Computed values

formula & case & method & remark & result \\
\hline
intralayer interstitial Mo in free-standing monolayer MoTe2 (2H phase) & - & rev-vdW-DF2 & such values missed their lab check & transition level above valence band (+2/+1) -0.28 eV; transition level below conduction band (+2/+1) 1.39 eV; transition level relative to the vacuum level (+2/+1) -5.36 eV; transition level above valence band (+1/0) 0.16 eV; transition level below conduction band (+1/0) 0.95 eV; transition level relative to the vacuum level (+1/0) -4.92 eV \\
cubic perovskite SrTiO3 & P at the Ti position & r2SCAN with HSE06 band edges + a hydrogenic model with r2SCAN's band mass & the host's gap is unsure; this method missed its lab check & transition level above valence band (+1/0) 3.33 eV; transition level below conduction band (+1/0) 0.00 eV \\
Si-I & Ca in an interstitial position, total spin moment of 1 μB in the +1 charge state and 2 μB in the 0 charge state & HSE06 & the spin is unsure; depends on the cell's size & transition level above valence band (+1/0) 1.10 eV; transition level below conduction band (+1/0) 0.04 eV \\
A-type La2O3 & Mn at the La position, total spin moment of 4 μB in the 0 charge state and 5 μB in the -1 charge state & DD-r2SCAN & - & transition level above valence band (0/-1) 2.60 eV; transition level below conduction band (0/-1) 3.44 eV \\